At the DFT (r2SCAN) level, monoclinic YLuTi2N2O4 in C2 (remark: doubtful: the cell and its end members may not have kept one structure) shows a ΔE_mix vs. I212121 YTiNO2 and I212121 LuTiNO2 of -0.059 meV atom⁻¹.